Task: estimate the r2SCAN ΔSCF result for Ge on the Ga site next to Be on the Ga site in hexagonal GaN (charge 0, atom: Ge with 4 N at 1.86 to 1.91 Å, part of the defect) (remark: such values missed their lab check).
Answer: core-level Ge 2p binding-energy shift (relative to Ge on Ga's site at charge +1) -0.50 eV, initial-state part of the Ge 2p shift (relative to Ge on Ga's site at charge +1) -0.51 eV and final-state (screening) part of the Ge 2p shift (relative to Ge on Ga's site at charge +1) 0.01 eV

Task: estimate the PBEsol ΔSCF on r2SCAN geometries result for an oxygen divacancy in alpha-quartz GeO₂ (P3₁21, No. 152) (charge 0, atom: Ge with 3 O at 1.77 Å and 1 Ge at 2.49 Å, 1.5 Å from the defect) (remark: such values missed their lab check).
Answer: core-level Ge 2p binding-energy shift (relative to the perfect crystal) -0.28 eV

Task: estimate the HSE06 ΔSCF on r2SCAN geometries result for Sb at a substitutional site next to S at a substitutional site in diamond-cubic Ge (Fd3̄m, No. 227) (at the measured lattice, charge +1, atom: Ge with 1 S at 2.39 Å and 3 Ge at 2.44 to 2.47 Å, 2.4 Å from the defect) (remark: such values missed their lab check; one k-point can split like atoms by about 0.3 eV).
Answer: core-level Ge 2p binding-energy shift (relative to the perfect crystal) 0.79 eV

Task: estimate the r2SCAN ΔSCF on HSE06 geometries result for a Ge atom (bonded to 1 O at 1.76 Å and 3 Ge at 2.52 to 2.67 Å; 1.4 Å from the defect's centre; 1.4 Å into the Ge from the interface) at an O vacancy (charge 0; 0.9 Å into the Ge from the interface) in a stack of GeO₂/Ge(001) (remark: atoms' shifts narrowly missed their lab check; one small model of the interface).
Answer: core-level Ge 2p binding-energy shift (relative to the mean line inside the Ge without the defect) 0.49 eV

Q: What does HSE06 ΔSCF give for a Ge atom (bonded to 3 Si at 2.34 to 2.38 Å and 1 Ge at 2.42 Å; 2.4 Å from the defect's centre; 4.8 Å into the Si0.75Ge0.25 from the interface) at a Si vacancy (charge -1; spin moment 1 μB; 3.4 Å into the Si0.75Ge0.25 from the interface) in a stack of SiO₂ on Si₀.₇₅Ge₀.₂₅(001) pseudomorphic to Si (remark: atoms' shifts narrowly missed their lab check; one small model of the interface; the alloy is an ordered stand-in; the mean of any spin-split line; atoms move off their sites; a bond of the stack has broken; the defect has rebonded away from its first site)?
A: The core-level Ge 2p binding-energy shift (relative to the same atom without the defect) is -0.45 eV.

Q: What does PBEsol ΔSCF on HSE06 geometries give for a Ge atom (bonded to 1 Si at 2.40 Å and 2 Ge at 2.45 to 2.60 Å; 2.1 Å from the defect's centre; 4.9 Å into the Si0.5Ge0.5 from the interface) at a Ge vacancy (charge 0; 3.5 Å into the Si0.5Ge0.5 from the interface) in a stack of epi-Si₀.₅Ge₀.₅ on (001) Si with no strain relaxation (remark: atoms' shifts narrowly missed their lab check; one small model of the interface)?
A: The core-level Ge 2p binding-energy shift (relative to the same atom without the defect) is -0.23 eV, the initial-state part of the Ge 2p shift (relative to the same atom without the defect) is 0.05 eV and the final-state (screening) part of the Ge 2p shift (relative to the same atom without the defect) is -0.28 eV.